Calculated properties

r²SCAN gives cubic MgRu2Sb (Fm-3m) a ΔEf of -0.23 eV per atom.